hybrid DFT (HSE06) gives Al4C4Si (P63mc) (uniaxial strain ε = +1% along [0001]) a mean transverse strain of -0.102 %.

DFT (PBEsol) predicts that ScCr2AlO6 (R3) (+0.8% uniaxial strain along [0001]) has a mean transverse strain of -0.231 %.

DFT (PBEsol) gives CuNi3Pt4 (P4/mmm) (uniaxial strain ε = +2% along [001]) a mean transverse strain of -0.687 %.

hybrid DFT (HSE06) gives cinnabar-type mercury telluride (uniaxial strain ε = -2.4% along [0001]) a mean transverse strain of 0.737 %.

DFT (r2SCAN) predicts that Cu2NbO6V (R3) (uniaxial strain ε = -1.5% along [0001]) has a mean transverse strain of 0.332 %.

DFT (PBEsol) predicts that U4Te3O4 (I4/mmm) (+1.5% uniaxial strain along [001]) has a mean transverse strain of -0.423 %.

r2SCAN+D3(BJ) predicts that laitakarite (Bi4Se3) (R-3m) (uniaxial strain ε = -1.2% along [0001]) has a mean transverse strain of 0.293 %.

DFT (r2SCAN) gives MoNb3W4 (P4/mmm) (uniaxial strain ε = -2% along [110]) a mean transverse strain of 0.719 %.

DFT (r2SCAN) gives Hf2N4Sc3 (R-3m) (uniaxial strain ε = -1% along [0001]) a mean transverse strain of 0.153 %.

DFT (PBEsol) gives CoFe4In2 (R-3m) (uniaxial strain ε = +0.75% along [0001]) a mean transverse strain of -0.199 %.

hybrid DFT (HSE06) predicts that Al2SSe2 (I41md) (uniaxial strain ε = -3.6% along [110]) has a mean transverse strain of 1.494 %.

DFT (r2SCAN) predicts that Cu2GaTe4Zn (I-4) (uniaxial strain ε = +0.5% along [100]) has a mean transverse strain of -0.151 %.

hybrid DFT (HSE06) gives ordered Si0.5Sn0.5 (P-3m1) (uniaxial strain ε = -2% along [11-20]) a mean transverse strain of 0.409 %.

hybrid DFT (HSE06) gives O6ScY3 (R3) (uniaxial strain ε = +0.8% along [0001]) a mean transverse strain of -0.180 %.

DFT (PBEsol) gives Cl6Mn2Pb (P-31m) (uniaxial strain ε = +1% along [0001]) a mean transverse strain of -0.309 %.

DFT (PBEsol) predicts that BaCd2Ge2Li2 (R-3m) (uniaxial strain ε = -2% along [1-100]) has a mean transverse strain of 0.515 %.